Simulation summary

OH-terminated α-cristobalite SiO2(101) with 4.9 single Si-OH groups per nm², band of the O-H stretch of hydrogen-bonded OH bonded to Si and Ta (one mode per cell) at the reacting site before the step Ta-O-H* + HfCl4 → Ta-O-HfCl3* + HCl (earlier: TaCl5 binds at O-H and loses Cl as HCl, then H2O replaces the grafted group's Cl with OH, releasing HCl (four times)), 1.6 nm² cell / r2SCAN+rVV10 (remark: such values missed their lab check in r2SCAN+rVV10) / harmonic wavenumber: 3660 cm-1 / harmonic wavenumber with D in place of H: 2666 cm-1